Calculated properties

CaCo₃O₆ (P6̄, No. 174) was studied in r²SCAN+U, where its calculated density equals 5.60 g/cm3 and its formation energy with respect to competing phases equals 119 meV/atom. Within r²SCAN, Cs₂CuCl₄ (Pnma, No. 62) is found to have a calculated density of 3.38 g/cm3, a formation energy with respect to competing phases of 5 meV/atom and a crystal binding energy relative to isolated atoms of 3.15 eV atom⁻¹. ScMgNi₄ (R3̄m, No. 166) was studied in PBE, where its calculated density equals 6.22 g/cm3, its formation energy with respect to competing phases equals 36 meV/atom, its crystal binding energy relative to isolated atoms equals 4.50 eV atom⁻¹ and its N(EF) equals 1.01 per eV per atom. Within r²SCAN, SrCa₂WO₆ (P1̄, No. 2) is found to have a calculated density of 5.10 g/cm3, a formation energy with respect to competing phases of 42 meV/atom and a crystal binding energy relative to isolated atoms of 6.12 eV atom⁻¹. La₃Ru₄Cu₂Ga₉ (Cmmm, No. 65) was studied in r²SCAN, where its calculated density equals 8.19 g/cm3, its crystal binding energy relative to isolated atoms equals 4.38 eV atom⁻¹ and its N(EF) equals 0.58 per eV per atom. Within r²SCAN, Ba₂LaSbO₆ (Fm3̄m, No. 225) is found to have a calculated density of 6.44 g/cm3, a formation energy with respect to competing phases of 9 meV/atom and a crystal binding energy relative to isolated atoms of 5.61 eV atom⁻¹. LiB₂H₇ (I4̄, No. 82) was studied in PBE, where its calculated density equals 0.47 g/cm3, its formation energy with respect to competing phases equals 47 meV/atom and its crystal binding energy relative to isolated atoms equals 3.20 eV atom⁻¹. Within r²SCAN+U, NaV₂O₅ (C2/m, No. 12) is found to have a calculated density of 3.59 g/cm3 and a formation energy with respect to competing phases of 36 meV/atom. Experiment gives NaV2O5 (α', Pmn21) a density of 3.42 g/cm³ (directly measured density).